Calculated properties

Experiment gives CaZn5 (P6/mmm) a formation enthalpy of -138.1 kJ/mol (ξ).
Task: estimate the DFT (PBEsol) result for hexagonal CaZn5 (No. 191).
Answer: ΔHf -0.23 eV atom⁻¹

Experimentally, LaSb (Fm-3m) has a formation enthalpy of -70.8 kcal/mol (NaCl type).
Task: estimate the DFT (PBEsol) result for rock-salt LaSb (Fm-3m).
Answer: ΔHf -1.26 eV atom⁻¹